Simulation summary

Au2CuSn (space group F-43m) (at 1.5 GPa) was studied in r2SCAN meta-GGA, where its calculated bandgap equals 0.00 eV.
alpha-SnCN2H5I3 (space group Amm2) was studied in HSE06@PBE, where its calculated bandgap equals 0.90 eV.
Within HSE06 hybrid DFT, Sb$_{3}$Al$_{3}$PAs$_{5}$ (space group P3m1) is found to have a calculated bandgap of 0.00 eV.
α-quartz SiO2 (space group P3221) was studied in HSE06 hybrid DFT, where its calculated bandgap equals 7.50 eV. Measurements on it find a band gap of 9.0 eV (quartz, approximate).
Within PW91, LaN (space group Fm$\bar{3}$m) (in the LaO lattice) is found to have a calculated bandgap of 0.00 eV.
Li$_{2}$HSeCl (space group Imma) was studied in PBE0, where its calculated bandgap equals 4.98 eV.
Within GW (G0W0@LDA), TiO$_{2}$ (space group P4$_{2}$/nmc) (in the HfO$_{2}$ lattice) is found to have a calculated bandgap of 3.02 eV. Measurements on unstrained TiO2 (phase not stated) find a band gap of 3.05 eV (above 800 K).
Within LDA (VWN), PdCl$_{2}$ (space group C2/m) is found to have a calculated bandgap of 0.41 eV.
TiPtAl$_{2}$ (space group Fm$\bar{3}$m) (+1% axial strain in the [110] direction) was studied in DFT-LDA, where its calculated bandgap equals 0.00 eV.
Within MS2, CuAu-ordered In$_{0.5}$Ga$_{0.5}$P (space group P$\bar{4}$m2) ((001) plane strained biaxially by +1.5%) is found to have a calculated bandgap of 1.13 eV. In the lab, unstrained In0.5Ga0.5P (phase not stated) shows a band gap of 1.8 eV.
SnSi$_{11}$ (space group C222) ((001) plane strained biaxially by +1.6%) was studied in GFN1-xTB (tight binding), where its calculated bandgap equals 0.00 eV.
Ni$_{3}$Zn$_{3}$Pb$_{2}$ (space group Pmm2) was studied in rSCAN, where its calculated bandgap equals 0.00 eV.
Within DFT-LDA, Sr$_{4}$As$_{2}$O (space group I4/mmm) (+1.5% axial strain in the [110] direction) is found to have a calculated bandgap of 1.03 eV.
Au$_{3}$Si (space group Fm$\bar{3}$m) was studied in TPSS, where its calculated bandgap equals 0.00 eV.
Within DFT (PBE), ordered Sn$_{0.5}$Si$_{0.5}$C (space group P3m1) is found to have a calculated bandgap of 1.10 eV.
Within DFT-LDA, TiGaSb (space group Fdd2) ([001]–[010] shear strain: +1.5%) is found to have a calculated bandgap of 0.00 eV.